Computed values

Fe3NiN in Pm-3m; DFT (LDA); electronic DOS in a window of about ±0.2 eV centered on the Fermi energy 1.254 states/eV per atom; spin polarization P close to the Fermi level -43.89 %; maximum atom-resolved spin moment 1.552 Bohr magnetons
AuCuSn8 in C222, +0.5% biaxial strain in the (001) plane; optB88-vdW; electronic DOS in a window of about ±0.2 eV centered on the Fermi energy 0.465 states/eV per atom; energy difference ΔE with respect to the unstrained lattice 0.401 meV atom⁻¹; mean in-plane stress σ_∥ (positive = tensile) 0.466 GPa
Pd3Ni3GeSi2 in P-6, +1.5% biaxial strain in the (0001) plane; DFT-PBEsol; electronic DOS in a window of about ±0.2 eV centered on the Fermi energy 0.265 states/eV per atom
AuPb4 in Ccce, started as Ccce; AM05; electronic DOS in a window of about ±0.2 eV centered on the Fermi energy 0.500 states/eV per atom
In4N3As in Pmm2; DFT-PBEsol; electronic DOS in a window of about ±0.2 eV centered on the Fermi energy 0.109 states/eV per atom
LaNi2Sn2 in I4/mmm; DFT-r2SCAN; electronic DOS in a window of about ±0.2 eV centered on the Fermi energy 0.719 states/eV per atom
Pb2ZrNbO6 in P4/mmm; LAK; electronic DOS in a window of about ±0.2 eV centered on the Fermi energy 0.457 states/eV per atom
WC-type NbN, -2.4% biaxial strain in the (0001) plane, other dimensions held; PW91; electronic DOS in a window of about ±0.2 eV centered on the Fermi energy 0.105 states/eV per atom
HfSnS2Te2, sheet; RPBE; electronic DOS in a window of about ±0.2 eV centered on the Fermi energy 0.251 states/eV per atom
AlBAs2 in P3m1; r²SCAN+rVV10; electronic DOS in a window of about ±0.2 eV centered on the Fermi energy 0.290 states/eV per atom
hcp Pt; DFT-PBEsol; electronic DOS in a window of about ±0.2 eV centered on the Fermi energy 1.842 states/eV per atom; average Fermi velocity 3.840 10⁵ m/s
IrCoNiSi6 in I4mm, +3% biaxial strain in the (001) plane, other dimensions held; DFT-PBE; electronic DOS in a window of about ±0.2 eV centered on the Fermi energy 0.292 states/eV per atom; energy difference ΔE with respect to the unstrained lattice 24.66 meV atom⁻¹; mean in-plane stress σ_∥ (positive = tensile) 8.893 GPa
A15 Ti3Hg; DFT-r2SCAN (remark: doubtful: the average over energy may be far from the value at the Fermi level itself, and can even change the other way); electronic DOS in a window of about ±0.2 eV centered on the Fermi energy 0.816 states/eV per atom
Fe6CuNi in P4/mmm; DFT-PBE; electronic DOS in a window of about ±0.2 eV centered on the Fermi energy 0.931 states/eV per atom; spin polarization P close to the Fermi level -47.94 %; maximum atom-resolved spin moment 2.604 Bohr magnetons
TiWO4 in I-4m2, -2.25% biaxial strain in the (001) plane, other dimensions held; r²SCAN+rVV10; electronic DOS in a window of about ±0.2 eV centered on the Fermi energy 0.242 states/eV per atom
Ti4ZnSnN2 in P-6m2, +1% biaxial strain in the (0001) plane; optB86b-vdW; electronic DOS in a window of about ±0.2 eV centered on the Fermi energy 0.609 states/eV per atom; energy difference ΔE with respect to the unstrained lattice 2.005 meV atom⁻¹; mean in-plane stress σ_∥ (positive = tensile) 2.458 GPa